Simulation summary

At the RPBE//rev-vdW-DF2 level, bond cleavage in HCOOH* to yield HCOO* and H* on Mo(321) with an acetylacetonate adlayer of 1.8 ligands nm⁻² (1.67 nm² cell, acac: acetylacetonate) (remark: the layer has a lower arrangement that the search missed) shows an ETS − EIS, with the adsorbed reactant as initial state of 0.82 eV and a reverse barrier height, Eb,rev, from products at infinite separation on the surface of 1.61 eV.
According to r²SCAN, Pb on Zr's site in ZrSiO4 (space group I41/amd) (remark: this charge state isn't settled) has a nearest-neighbor Pb-O distance (charge state +1) of 2.12 Å and a Pb displacement from the ideal lattice site, charge state +1 of 0.08 Å.
According to optB88-vdW//rev-vdW-DF2, adsorbed Al(CH3)2F on the Al-terminated ZrAl3(110) slab in the D0₂₃ structure (remark: the same calculation in rev-vdW-DF2 missed its lab check on binding energies; some starts fell apart, so it may be short-lived) has a ΔG of adsorption at 200 °C and a pressure of 10 Pa, harmonic adsorbate model of -0.11 eV, a ΔG of adsorption at 300 °C and a pressure of 10 Pa, harmonic adsorbate model of 0.17 eV and a ΔG of adsorption at 400 °C and a pressure of 10 Pa, harmonic adsorbate model of 0.45 eV.
According to r2SCAN+rVV10, a freestanding (-111)-oriented monoclinic Hf0.5Zr0.5O2 (P21/c) thin film with a thickness of 3 cation layers (Hf and Zr ordered in alternating planes, 4 × (O → 2 F) per face per 44 Å² surface cell) (remark: not checked against measurements) has a mean bond length of F bound to 1 cation (at the face with the lower vacuum level) of 1.88 Å, a mean Bader charge of F bound to 1 cation (at the face with the lower vacuum level) of -0.65 e, an average bond length d_avg of F coordinated to 2 metal atoms at the surface with lower E_vac of 2.14 Å, an average Bader charge of 2-fold cation-coordinated fluorine at the lower-vacuum-level surface of -0.72 e, an average bond length d_avg of F coordinated to 3 metal atoms at the surface with lower E_vac of 2.27 Å and an average Bader charge of 3-fold cation-coordinated fluorine at the lower-vacuum-level surface of -0.77 e.
At the HSE06+D3(BJ) level, interstitial H near the interface of amorphous Al2O3 on monolayer MoS2 (0.1 Å into the monolayer MoS2 from interface 2, bonded to 1 O at charge +1, bonded to 1 Al at charge -1) (remark: one site in one model; this method missed its lab check) shows a one third of the trace of the 95Mo hyperfine tensor A, atom with the most spin, charge state 0 of 52.9 MHz.
At the r²SCAN level, an O atom (bonded to 1 In and 2 Ga; 3.85 Å from the defect) at an O vacancy (charge +2; the missing O was bonded to 1 In and 2 Ga; nearest metals Ga at 2.1 Å, Ga at 2.2 Å, In at 2.9 Å, In at 3.3 Å and Ga at 3.4 Å) in amorphous In-Ga oxide (In:Ga = 1:2) (remark: such values missed their lab check; a learned potential made the glass) shows a nuclear quadrupole coupling constant C_Q of ¹⁷O of 5.59 MHz and an asymmetry parameter η of the electric field gradient tensor of 0.49.
At the r2SCAN+rVV10 level, OH/β-Si3N4(0001) with 6.0 nm⁻² Si–H and 6.0 nm⁻² NH (coverage 0.67 per nm², reacted: its O on 1 Si, H came loose from the slab, and in the surface 1 Si-H bond opened) (remark: not checked against measurements; other products may be lower) shows a reactive adsorption energy from the gas (negative if exothermic) of -1.84 eV.
At the binary-encounter-Bethe (BEB) theory on G0W0 levels//ωB97X-D3(BJ) level, gaseous PFCl (name: chlorofluorophosphorus) (remark: this method missed its lab check) shows a maximum total electron-impact ionization cross section of 7.57 Å².
At the r2SCAN+rVV10//rev-vdW-DF2 level, the dissociation of adsorbed AlH(dmap) into adsorbed AlH and adsorbed dmap on Ni(111) (dmap: 1-dimethylamino-2-propoxide) (remark: the same calculation in rev-vdW-DF2 missed its lab check; DFT didn't follow the whole path) shows an ETS − EIS, with the adsorbed reactant as initial state of 0.45 eV.
At the HSE06 ΔSCF on r2SCAN+rVV10 geometries level, an In atom (bonded to 3 C, and to O of the surface) of intact adsorbed InMe3 on hydroxylated anatase TiO2(001), with 4.7 terminal OH per nm² (coverage 0.78 per nm²) (remark: not checked against measurements; the real surface's full reconstruction is left out) shows a binding-energy shift ΔEB of the In 3d5/2 peak from In with 3 C neighbours in trimethylindium vapour of -1.39 eV.
According to r2SCAN+rVV10, a C atom (in C5H12CuNO; bonded to 3 H and C) of the adsorbed product of the step O-H* + Cu(dmap)2 → O-Cu(dmap)* + Hdmap (dmap = 1-dimethylamino-2-propoxo) on (101) face of alpha-cristobalite SiO2 carrying 4.9 hydroxyls per square nanometre as single silanols (adsorption density 0.61 nm⁻²) (remark: the product may have lower forms) has a d(C–H) of 1.09 Å, a d(C–C) of 1.52 Å and a vertical distance above the highest heavy atom of the adsorbate-free surface of 2.8 Å.
According to r2SCAN+rVV10//rev-vdW-DF2, solid Sn(PMe3)2Cl4 (P21/c phase, molecular solid, 2 formula units in each primitive cell) (remark: the same calculation in rev-vdW-DF2 missed its lab check on differences between like compounds; melting and decomposition are ignored; a very soft mode may overstate the entropy and pressure) has a log₁₀(P_sat/Pa) at 200 °C of 0.5 and a log₁₀(P_sat/Pa) at 250 °C of 2.0.
According to r²SCAN, an In atom (bonded to 5 O; to 6 O without the defect; 2.51 Å from the defect) at an O vacancy (charge +2; the missing O was bonded to 4 In; nearest metals In at 2.5 Å, In at 2.6 Å, In at 2.7 Å, In at 2.8 Å and Ga at 2.9 Å) in a-In-Ga-O (cation ratio In:Ga = 3:1) (remark: such values missed their lab check, which had only other elements; a learned potential made the glass) has an indium-115 quadrupolar coupling C_Q of -366 MHz and an asymmetry parameter η of the electric field gradient tensor of 0.66.
According to r2SCAN+rVV10, wurtzite GaN with Mg on 4.17% of the cation sites and Sn on 4.17% of the cation sites (stress-free, one quasi-random Ga44Mg2Sn2N48 cell, uniform polarization reversal through the layered hexagonal structure) (remark: this method missed its lab check; real films switch at far lower fields) has an intrinsic coercive field for forward switching, from the steepest slope of the energy path of 38.8 MV/cm and an Ec,int from the path's maximum slope, backward direction of 38.2 MV/cm.
According to LAK on r2SCAN geometries, an O atom (bonded to 2 Ga and 1 Zn at 1.82 to 1.97 Å) in a-Ga-Zn-O (cation ratio Ga:Zn = 1:1) (melt-quench model no. 8, without defects) (remark: such values missed their lab check; a learned potential made the glass) has a nuclear quadrupole coupling constant C_Q of ¹⁷O of 5.29 MHz.
At the ωB97X-D3(BJ) level, the homogeneous gas reaction in which Rh(CH2CHCH2)(CO)2 oxidatively adds HF to afford RhH(CH2CHCH2)F(CO)2 (remark: the path may end in a higher isomer of the product) shows a 298 K reaction entropy at 1 bar of -148.7 J/(mol K) and a ΣZPE(products) − ΣZPE(reactants) of 7.4 kJ mol⁻¹.
At the r²SCAN level, O vacancy close to the Ge(001)/GeO2 interface (1.9 Å into the amorphous GeO2 from interface 1, total charge 0, reaction: Ge-Ge + H2O → Ge-OH + H-Ge) (remark: one path at one site in one model; may include a change elsewhere in the stack; the products have a lower arrangement; not checked against measurements) shows a reverse reaction barrier of 0.99 eV and a reaction energy of 0.66 eV.
At the RPBE//rev-vdW-DF2 level, the reaction N2O* → NO* + N* on Rh(111) precovered with 9.9 CO per nm² (1.01 nm² cell) (remark: the barrier may be too high, as the path starts above the reactants' lowest state; the barrier may be too low, as DFT didn't follow the whole path; an earlier saddle may be higher; the reactant is unbound in this method, so this means little) shows an ETS − EIS, with the adsorbed reactant as initial state of 0.86 eV.
At the r2SCAN+rVV10 on rev-vdW-DF2 geometries level, an ordered monolayer of the carboxylic acid C13H23F3O2 (R-COOH → RCOO* + H*, R = 12,12,12-trifluorododecyl, H* on a surface anion) on bare GaN(10-10) surface (Γ = 3.04 molecules nm⁻², 1/cell) (remark: not checked against measurements) shows an average reaction energy per adsorbate (uncoated surface and gas as reference, negative = favourable) of -4.67 eV.
According to r²SCAN, an O atom (bonded to 2 In and 2 Zn; 2.70 Å from the defect) at an O vacancy holding two H (charge 0; as two H on metals; the missing O was bonded to 1 In and 3 Zn; nearest metals Zn at 1.8 Å, In at 1.9 Å, Zn at 2.0 Å, Zn at 3.2 Å and Zn at 3.2 Å) in a-InGaZnO4 (low density, 4.75 g/cc) (remark: such values missed their lab check; a learned potential made the glass; includes a lasting rearrangement of the glass) has a nuclear quadrupole coupling constant C_Q of ¹⁷O of 2.59 MHz and an asymmetry parameter η of the electric field gradient tensor of 0.46.
At the r²SCAN level, Si (Fd-3m) with Ti on 3.12% of the Si sites (1.5×10²¹ cm⁻³) (periodic array of neutral dopants, at the undoped r2SCAN lattice, no spin-orbit coupling) (remark: not checked against measurements) shows an energy shift of the top of the valence band on doping, with the cores of the host atoms lined up of -0.202 eV, a spectral weight retained by the valence band edge of 81 %, a VBM weight on Ti of 24 %, a host-core-aligned shift of the conduction band minimum (CBM) with doping of -0.196 eV, a spectral weight retained by the conduction band edge of 52 % and a CBM weight on Ti of 56 %.
According to rev-vdW-DF2, an ordered monolayer of the phosphonic acid C8H19O3P (R-PO(OH)2 → RPO3H* + H*, R = octyl, H* on a surface anion) on adsorbate-free monoclinic ZrO2(001) surface (Γ = 3.73 molecules nm⁻², 1/cell) (remark: not checked against measurements; the surface may rebuild to a lower form) has an average reaction energy per adsorbate (uncoated surface and gas as reference, negative = favourable) of -3.82 eV and a reaction energy per unit area relative to the uncoated surface and gas-phase molecules (negative = favorable) of -14.2 eV/nm².
At the harmonic transition-state theory on rev-vdW-DF2 level, the reaction SiBr* + H* → HBr* + Si* on W(110) (remark: this method missed its lab check on barriers; only an estimate, as no saddle converged) shows a log10 of the forward rate constant in s⁻¹ at 200 °C, per site at unit coverages of -9.5, a log10 of the forward rate constant in s⁻¹ at 300 °C, per site at unit coverages of -5.4, a log10 of the forward rate constant in s⁻¹ at 400 °C, per site at unit coverages of -2.5 and a log10 of the reverse reaction rate per site in s⁻¹ at unit coverages and 300 °C of 7.9.
According to r²SCAN, sulfur trapped by the molybdenum vacancy in molybdenum mononitride (space group Pnma, no. 62) (V_Mo-trapped S, 5 Mo/4 N coordination, host N relaxed away from lattice sites, V_Mo formation counted, S delivered by H2S with H2 evolved, pure Mo reference) (remark: not checked against measurements; the defect's cell may have distorted, which slightly raises its energy) has a solution energy without ZPE correction of 3.81 eV and a ZPE-corrected solution energy of 3.75 eV.
According to HSE, Ga vacancy point defect near the junction of InP(001) and In0.5Ga0.5As lattice-coherent with it in the plane (depth 8.1 Å in In0.5Ga0.5As from interface 1, 4 As nearest neighbours) (remark: one site in one model; one charge is only metastable; the defect moves or rebonds away from this site; a broken-symmetry spin state; this method missed its lab check; includes rebonding) has a configuration coordinate displacement ΔQ for the 0/-1 transition of 21.7 amu^½ Å.
At the r²SCAN level, F on O's site in amorphous Ga-Zn oxide (Ga:Zn = 1:2) (charge -1, as a fluoride ion, with two electrons trapped near it, with F bonded to Ga at 1.85 Å, Zn at 2.22 Å, Zn at 2.40 Å) (remark: a learned potential made the glass) shows a highest harmonic vibrational frequency of the defect atoms (host fixed) of 463 cm-1 and a net Bader charge of that fluorine atom of -0.80 e.
According to RPBE//rev-vdW-DF2, the reaction Al(N(CH3)2)(EtCp)* → Al(N(CH3)2)* + (EtCp)* on Al-terminated Ni2Al3(10-11) has an ETS − EIS, with the adsorbed reactant as initial state of 0.57 eV.
According to r2SCAN+rVV10, the reaction GaCl3* + en(g) → GaCl3(en)* (en = ethylenediamine) at a top Ga atom (originally bonded to 3 O) on Ga2O3(010) (β phase, bare surface) (lateral cell area of 1.37 nm²) (remark: not checked against measurements; a state may be metastable; the surface is metastable, as it has a lower form) has a reaction energy of the ligand's uptake of -2.04 eV.
At the r²SCAN level, an O atom (bonded to 3 In; 2.78 Å from the defect) at an O vacancy holding one H (charge -1; as H on metal; the missing O was bonded to 2 In and 1 Zn; nearest metals In at 1.4 Å, In at 2.0 Å, Zn at 3.1 Å, Zn at 3.2 Å and In at 3.7 Å) in a-In-Zn-O (cation ratio In:Zn = 2:1) (remark: not checked against measurements; a learned potential made the glass; metals trap two of the electrons, and in HSE06 such forms are almost never as stable as charge +1; includes a lasting rearrangement of the glass; without the cell's charged background, about 0.2 eV higher per unit of positive charge; with the core hole its sign may differ) shows an initial-state contribution to the O 1s binding energy shift from the average over O atoms in the defect-free film of -0.20 eV and an initial-state ΔBE(O 1s) vs. the same atom without the defect of 0.20 eV.
At the RPBE//rev-vdW-DF2 level, Al(CH3)Cl2 on Al-terminated NiAl(100) (remark: the same calculation in rev-vdW-DF2 missed its lab check) shows an E_ads (negative if bound) of -1.71 eV and a reaction energy to form it from solid aluminum and gaseous CH4, HCl and H2 of -3.13 eV.
At the B3LYP-D4/C-PCM level, the second transition state in the aqueous cleavage of the Si-O bond of Si(OH)2F-OSi(OH)3 (a cluster model of SiO2) by H3PO4 (2 further explicit waters, etchant at 1 mol/L, associative path; at this point: Si-O breaks and H transfer) shows a distance between the central Si and the leaving O of 1.908 Å and an imaginary frequency magnitude of 600 cm-1.
At the r²SCAN level, the vacancy–C complex (VO–CAl) in α-alumina (space group R-3c, no. 167) (overall spin moment 0 μB when the defect charge is +1, 1 μB when it is 0, metastable arrangement when it is 0) (remark: one charge is never the lowest (negative U); this method missed its lab check) shows a (1+/0) thermodynamic transition level above the valence band edge of 3.82 eV and a (1+/0) thermodynamic transition level below the conduction band edge of 3.33 eV.